First-principles data

At the RPBE//rev-vdW-DF2 level, the decomposition of the AlO adsorbate to Al and O adatoms on molybdenum (321) (remark: this method puts whole depositions too far uphill) shows a reaction energy with each species adsorbed separately of 0.18 eV.
At the HSE06-D3//r2SCAN+rVV10 level, C2H4 on 2×1-reconstructed Si0.5Ge0.5(100) with both atoms of each dimer capped by one H (coverage 0.82 per nm², reacted: C2H5 (with H from the surface, on Si)) (remark: not checked against measurements; one random arrangement of the alloy; other products may be lower) shows a reactive adsorption energy relative to the gas-phase molecule (negative = exothermic) of -1.75 eV.
According to HSE06 ΔSCF on r2SCAN+rVV10 geometries, an F atom (in a molecule with no bond to the surface; bonded to C; one of 3 alike) of intact adsorbed CF3COOH on am-SiO2 with a surface OH concentration of 4.1 per nm² (coverage = 0.69/nm2) (remark: its lab check passed, but had no case like this; one small patch, and a learned potential made the glass; the surface is metastable, as it has a lower form) has a F 1s core-electron binding energy (CEBE) from the adsorbate-free substrate's vacuum level on a scale anchored to one measured line of 693.83 eV.
According to ωB97M-V//ωB97X-D3(BJ), the gas-phase dissociative electron attachment e⁻ + SiH2(NEtMe) → SiH2⁻ + NEtMe (remark: not checked against measurements) has a thermochemical threshold at 0 K of 1.84 eV.
At the HSE06 on r2SCAN geometries level, an additional La atom in phosphosilicate glass (PSG) containing one P atom for every eight Si atoms (ground-state site in each structural model, averaged over models) (remark: not checked against measurements; the glass is a bond-switching model) shows a (+3/+1) level relative to the valence band maximum of 2.93 eV and a (+1/0) level relative to the valence band maximum of 4.94 eV.
At the PBE0-D3(BJ) level, the gas-phase reaction AlMe2(NEt2) → AlMe2(NHEt) + C2H4 (remark: not checked against measurements) shows a 298 K reaction enthalpy of 84.1 kJ mol⁻¹ and a reaction entropy ΔS_r (298 K, 1 bar) of 173 J/(mol K).
According to harmonic transition-state theory on rev-vdW-DF2, the elementary step Al(C2H5)3Cl* + * → Al(C2H5)3* + Cl* on θ-CuAl2(001) with Al termination (remark: this method missed its lab check on barriers; the saddle is mainly another motion than the bond's breaking) has a 200 °C forward rate constant, log10(k/s⁻¹) of 8.0, a 300 °C forward rate constant, log10(k/s⁻¹) of 8.8, a 400 °C forward rate constant, log10(k/s⁻¹) of 9.3 and a log10 of the reverse rate constant in s⁻¹ at 300 °C, per site at unit coverages of 8.1.
According to r2SCAN+rVV10 on r2SCAN geometries, cleavage through a sheet of P on Cu sites in the (111) plane of Cu in Fm-3m (4.52 P per nm² or 1 per 4 primitive cells of the plane, neutral cell, cut between atomic planes 2.06 Å apart) (remark: not checked against measurements) has a Griffith work of fracture after relaxation (both fracture surfaces together) of 3.03 J/m2.
According to ωB97M-V/SMD//B3LYP-D4, the attack by water, facilitated by aqueous H2PO4⁻, that cleaves the Si–N linkage of a Si(NHSiH3)2(OH)-NHSiH3 cluster representing silicon nitride (associative pathway, 3 additional explicit waters, etchant concentration 1 mol/L) (remark: this method missed its lab check) has a ΔE_el(separated reactants → product complex) of -64.6 kJ mol⁻¹.
According to ωB97M-V//ωB97X-D3(BJ), the gas-phase dissociative ionization e⁻ + SiF(NHMe) → SiF + NHMe⁺ (rearranged) + 2 e⁻ (remark: not checked against measurements) has a thermochemical threshold at 0 K of 10.38 eV.
According to PBE0-D3(BJ), the gas-phase reaction SnHMe3 → SnHMe2 + Me has a bond strength as the dissociation enthalpy at T = 298 K of 283.8 kJ mol⁻¹ and a reaction entropy ΔS_r (298 K, 1 bar) of 163 J/(mol K).
At the HISS level, O vacancy in amorphous In–Ga–O with a cation ratio In:Ga of 1:2 (model 7 (180 atoms/cell), Fermi level at E_C, reservoir ½O2) (remark: a learned potential made the glass; not checked against measurements) shows an E_f + E_m (lowest formation energy, long-range migration barrier), q = +2 of 5.05 eV.